Relaxed structures from a DFT study of HCOOH adsorbed on bare wurtzite ZnO(10-10)

They can include metastable forms and reference structures, such as a clean host or a free molecule. Learned potentials proposed many of the starting structures, and made any amorphous part.

A slab (CH2O66Zn64), relaxed in r2SCAN+rVV10 with the first 64 atoms held:
133
Lattice="12.9027 0 0 0 10.3924 0 0 0 26" pbc="T T F"
O 1.611 1.972 5
O 4.837 1.972 5
O 8.062 1.972 5
O 11.288 1.972 5
O 1.611 7.168 5
O 4.837 7.168 5
O 8.062 7.168 5
O 11.288 7.168 5
Zn 1.607 0.163 5.344
Zn 4.833 0.163 5.344
Zn 8.059 0.163 5.344
Zn 11.284 0.163 5.344
Zn 1.607 5.359 5.344
Zn 4.833 5.359 5.344
Zn 8.059 5.359 5.344
Zn 11.284 5.359 5.344
Zn 3.224 2.578 5.815
Zn 6.45 2.578 5.815
Zn 9.675 2.578 5.815
Zn 12.901 2.578 5.815
Zn 3.224 7.774 5.815
Zn 6.45 7.774 5.815
Zn 9.675 7.774 5.815
Zn 12.901 7.774 5.815
O 3.22 4.541 5.964
O 6.446 4.541 5.964
O 9.671 4.541 5.964
O 12.897 4.541 5.964
O 3.22 9.737 5.964
O 6.446 9.737 5.964
O 9.671 9.737 5.964
O 12.897 9.737 5.964
O 0.003 1.941 7.765
O 3.228 1.941 7.765
O 6.454 1.941 7.765
O 9.68 1.941 7.765
O 0.003 7.137 7.765
O 3.228 7.137 7.765
O 6.454 7.137 7.765
O 9.68 7.137 7.765
Zn -0.001 5.179 7.878
Zn 3.225 5.179 7.878
Zn 6.45 5.179 7.878
Zn 9.676 5.179 7.878
Zn -0.001 10.376 7.878
Zn 3.225 10.376 7.878
Zn 6.45 10.376 7.878
Zn 9.676 10.376 7.878
Zn 1.616 2.556 8.675
Zn 4.841 2.556 8.675
Zn 8.067 2.556 8.675
Zn 11.293 2.556 8.675
Zn 1.616 7.752 8.675
Zn 4.841 7.752 8.675
Zn 8.067 7.752 8.675
Zn 11.293 7.752 8.675
O 1.612 4.53 8.758
O 4.838 4.53 8.758
O 8.064 4.53 8.758
O 11.289 4.53 8.758
O 1.612 9.726 8.758
O 4.838 9.726 8.758
O 8.064 9.726 8.758
O 11.289 9.726 8.758
O 1.598 1.934 10.543
O 4.862 1.929 10.539
O 8.049 1.947 10.583
O 11.312 1.955 10.587
Zn 8.059 5.143 10.65
Zn 1.597 5.169 10.618
Zn 4.865 5.151 10.631
Zn 11.283 5.15 10.635
O 1.599 7.136 10.56
O 4.849 7.123 10.558
O 8.066 7.122 10.56
O 11.295 7.128 10.564
Zn 1.619 10.358 10.637
Zn 4.846 10.354 10.64
Zn 8.059 10.363 10.642
Zn 11.287 10.371 10.636
Zn 3.232 2.591 11.388
Zn 3.23 7.76 11.427
Zn 6.457 7.777 11.45
Zn 9.676 7.778 11.44
Zn 12.898 7.804 11.441
Zn 0.037 2.567 11.51
Zn 6.423 2.562 11.517
Zn 9.676 2.583 11.452
O 3.216 4.557 11.508
O 3.229 9.707 11.52
O 9.678 9.739 11.544
O 0.004 4.537 11.551
O 6.452 4.526 11.565
O 9.681 4.543 11.562
O 6.454 9.736 11.562
O 12.901 9.758 11.555
O 3.247 1.921 13.195
O 3.208 7.113 13.348
O 0.074 1.995 13.449
O 6.388 1.956 13.443
O 9.68 1.953 13.374
Zn 3.304 5.152 13.391
Zn 12.827 5.19 13.424
O 0.012 7.147 13.362
O 6.448 7.106 13.354
O 9.685 7.137 13.356
Zn 3.257 10.38 13.445
Zn 0.001 0.012 13.495
Zn 6.433 5.128 13.522
Zn 9.668 5.168 13.514
Zn 6.441 10.38 13.516
Zn 9.669 10.375 13.491
Zn 8.039 2.738 13.995
Zn 11.304 2.744 14.005
Zn 4.835 7.927 13.968
Zn 8.054 7.943 13.963
Zn 1.626 8.001 13.952
Zn 11.291 7.975 13.967
Zn 4.721 2.662 14.219
O 1.601 4.543 14.241
Zn 1.744 2.507 14.282
O 4.817 4.54 14.332
O 8.063 4.555 14.329
O 11.291 4.565 14.334
O 4.831 9.734 14.307
O 1.63 9.807 14.29
O 8.064 9.754 14.305
O 11.295 9.786 14.303
H 1.679 4.651 15.228
O 3.089 2.49 15.79
C 3.057 3.421 16.693
O 2.215 4.31 16.774
H 3.875 3.367 17.429

A slab (CH2O66Zn64), relaxed in r2SCAN+rVV10 with the first 64 atoms held:
133
Lattice="12.9027 0 0 0 10.3924 0 0 0 26" pbc="T T F"
O 1.611 1.972 5
O 4.837 1.972 5
O 8.062 1.972 5
O 11.288 1.972 5
O 1.611 7.168 5
O 4.837 7.168 5
O 8.062 7.168 5
O 11.288 7.168 5
Zn 1.607 0.163 5.344
Zn 4.833 0.163 5.344
Zn 8.059 0.163 5.344
Zn 11.284 0.163 5.344
Zn 1.607 5.359 5.344
Zn 4.833 5.359 5.344
Zn 8.059 5.359 5.344
Zn 11.284 5.359 5.344
Zn 3.224 2.578 5.815
Zn 6.45 2.578 5.815
Zn 9.675 2.578 5.815
Zn 12.901 2.578 5.815
Zn 3.224 7.774 5.815
Zn 6.45 7.774 5.815
Zn 9.675 7.774 5.815
Zn 12.901 7.774 5.815
O 3.22 4.541 5.964
O 6.446 4.541 5.964
O 9.671 4.541 5.964
O 12.897 4.541 5.964
O 3.22 9.737 5.964
O 6.446 9.737 5.964
O 9.671 9.737 5.964
O 12.897 9.737 5.964
O 0.003 1.941 7.765
O 3.228 1.941 7.765
O 6.454 1.941 7.765
O 9.68 1.941 7.765
O 0.003 7.137 7.765
O 3.228 7.137 7.765
O 6.454 7.137 7.765
O 9.68 7.137 7.765
Zn -0.001 5.179 7.878
Zn 3.225 5.179 7.878
Zn 6.45 5.179 7.878
Zn 9.676 5.179 7.878
Zn -0.001 10.376 7.878
Zn 3.225 10.376 7.878
Zn 6.45 10.376 7.878
Zn 9.676 10.376 7.878
Zn 1.616 2.556 8.675
Zn 4.841 2.556 8.675
Zn 8.067 2.556 8.675
Zn 11.293 2.556 8.675
Zn 1.616 7.752 8.675
Zn 4.841 7.752 8.675
Zn 8.067 7.752 8.675
Zn 11.293 7.752 8.675
O 1.612 4.53 8.758
O 4.838 4.53 8.758
O 8.064 4.53 8.758
O 11.289 4.53 8.758
O 1.612 9.726 8.758
O 4.838 9.726 8.758
O 8.064 9.726 8.758
O 11.289 9.726 8.758
O 1.613 1.939 10.558
O 4.846 1.941 10.566
O 8.076 1.935 10.561
O 11.309 1.939 10.576
Zn 1.607 5.166 10.622
Zn 4.838 5.165 10.627
Zn 11.258 5.175 10.613
O 1.605 7.131 10.553
O 4.832 7.133 10.553
O 8.068 7.128 10.567
O 11.32 7.145 10.574
Zn 8.07 10.347 10.642
Zn 1.612 10.358 10.632
Zn 4.855 10.356 10.639
Zn 11.293 10.352 10.643
Zn 8.046 5.156 10.652
Zn 6.463 2.592 11.432
Zn 9.691 2.591 11.439
Zn 3.205 7.824 11.434
Zn 9.691 7.768 11.449
Zn 0.024 2.535 11.503
Zn 3.219 2.541 11.464
O 3.217 4.508 11.519
O 12.883 4.504 11.481
Zn 0.039 7.82 11.495
Zn 6.442 7.759 11.452
O 6.46 9.721 11.548
O 9.681 9.729 11.549
O 3.231 9.778 11.536
O 6.431 4.549 11.583
O 9.667 4.551 11.564
O 0.006 9.777 11.565
O 6.487 1.939 13.341
Zn 3.318 5.26 13.347
Zn 12.676 5.261 13.276
O 3.273 7.176 13.277
O 3.206 1.91 13.381
O 9.693 1.947 13.352
O 6.44 7.121 13.376
O 9.7 7.137 13.373
O 12.9 7.173 13.373
O 0.101 1.937 13.452
Zn 9.646 5.172 13.525
Zn 0.085 10.309 13.544
Zn 3.175 10.294 13.511
Zn 6.469 10.362 13.489
Zn 9.681 10.37 13.489
Zn 6.391 5.16 13.552
Zn 4.854 2.676 13.953
Zn 11.334 2.691 13.987
Zn 8.09 2.767 13.976
Zn 8.065 7.935 13.969
Zn 4.833 7.999 13.975
Zn 11.304 8.011 13.984
O 1.504 4.676 14.067
Zn 1.692 2.716 14.201
O 11.273 4.517 14.309
O 8.027 4.572 14.34
O 1.634 9.564 14.328
O 8.076 9.748 14.304
O 4.847 9.81 14.314
O 11.305 9.823 14.32
O 4.754 4.49 14.354
Zn 1.67 7.677 14.425
C 1.538 5.031 15.495
O 2.047 6.218 15.689
H 3.258 4.196 15.909
H 0.523 4.859 15.89
O 2.325 3.925 16.039

A slab (CH2O66Zn64), relaxed in r2SCAN+rVV10 with the first 64 atoms held:
133
Lattice="12.9027 0 0 0 10.3924 0 0 0 26" pbc="T T F"
O 1.611 1.972 5
O 4.837 1.972 5
O 8.062 1.972 5
O 11.288 1.972 5
O 1.611 7.168 5
O 4.837 7.168 5
O 8.062 7.168 5
O 11.288 7.168 5
Zn 1.607 0.163 5.344
Zn 4.833 0.163 5.344
Zn 8.059 0.163 5.344
Zn 11.284 0.163 5.344
Zn 1.607 5.359 5.344
Zn 4.833 5.359 5.344
Zn 8.059 5.359 5.344
Zn 11.284 5.359 5.344
Zn 3.224 2.578 5.815
Zn 6.45 2.578 5.815
Zn 9.675 2.578 5.815
Zn 12.901 2.578 5.815
Zn 3.224 7.774 5.815
Zn 6.45 7.774 5.815
Zn 9.675 7.774 5.815
Zn 12.901 7.774 5.815
O 3.22 4.541 5.964
O 6.446 4.541 5.964
O 9.671 4.541 5.964
O 12.897 4.541 5.964
O 3.22 9.737 5.964
O 6.446 9.737 5.964
O 9.671 9.737 5.964
O 12.897 9.737 5.964
O 0.003 1.941 7.765
O 3.228 1.941 7.765
O 6.454 1.941 7.765
O 9.68 1.941 7.765
O 0.003 7.137 7.765
O 3.228 7.137 7.765
O 6.454 7.137 7.765
O 9.68 7.137 7.765
Zn -0.001 5.179 7.878
Zn 3.225 5.179 7.878
Zn 6.45 5.179 7.878
Zn 9.676 5.179 7.878
Zn -0.001 10.376 7.878
Zn 3.225 10.376 7.878
Zn 6.45 10.376 7.878
Zn 9.676 10.376 7.878
Zn 1.616 2.556 8.675
Zn 4.841 2.556 8.675
Zn 8.067 2.556 8.675
Zn 11.293 2.556 8.675
Zn 1.616 7.752 8.675
Zn 4.841 7.752 8.675
Zn 8.067 7.752 8.675
Zn 11.293 7.752 8.675
O 1.612 4.53 8.758
O 4.838 4.53 8.758
O 8.064 4.53 8.758
O 11.289 4.53 8.758
O 1.612 9.726 8.758
O 4.838 9.726 8.758
O 8.064 9.726 8.758
O 11.289 9.726 8.758
O 4.836 1.928 10.55
O 1.614 1.943 10.554
O 8.045 1.938 10.579
O 11.316 1.945 10.582
Zn 4.865 5.149 10.637
Zn 8.066 5.144 10.642
Zn 11.281 5.148 10.638
Zn 1.603 5.156 10.63
O 1.604 7.137 10.561
O 4.858 7.13 10.555
O 8.068 7.126 10.556
O 11.282 7.131 10.56
Zn 1.619 10.379 10.618
Zn 4.848 10.359 10.633
Zn 11.284 10.369 10.63
Zn 8.054 10.36 10.652
Zn 9.674 2.571 11.447
Zn 3.239 7.745 11.418
Zn 6.464 7.784 11.443
Zn 9.67 7.783 11.438
Zn 12.891 7.766 11.43
Zn 0.042 2.597 11.499
Zn 3.233 2.615 11.459
Zn 6.411 2.557 11.517
O 6.463 4.52 11.539
O 3.227 4.572 11.503
O 12.896 4.555 11.544
O 3.212 9.707 11.533
O 9.679 4.531 11.55
O 0.014 9.732 11.553
O 6.443 9.742 11.583
O 9.683 9.743 11.563
O 3.231 1.966 13.287
O 3.239 7.114 13.338
O 6.473 7.106 13.339
O 9.67 7.133 13.349
Zn 12.804 0.048 13.395
Zn 3.349 0.061 13.361
O 9.685 1.943 13.373
O 0.051 1.972 13.413
O 6.39 1.95 13.428
O 12.883 7.14 13.361
Zn 0.017 5.125 13.492
Zn 3.235 5.091 13.457
Zn 6.453 5.121 13.488
Zn 9.672 5.16 13.494
Zn 9.668 10.375 13.518
Zn 6.423 10.387 13.555
Zn 1.624 7.801 13.946
Zn 8.037 2.731 13.985
Zn 11.306 2.769 13.983
Zn 4.867 7.895 13.964
Zn 8.057 7.95 13.971
Zn 11.263 7.946 13.978
Zn 1.698 2.668 14.332
Zn 4.771 2.691 14.337
O 8.075 4.548 14.314
O 1.622 4.551 14.295
O 4.843 4.574 14.283
O 11.291 4.583 14.318
O 1.615 9.716 14.278
O 4.794 9.702 14.33
O 8.056 9.757 14.329
O 11.307 9.757 14.333
H 1.652 10.107 15.167
O 2.084 1.537 15.951
O 4.298 1.978 16.13
C 3.217 1.502 16.526
H 3.237 0.979 17.496
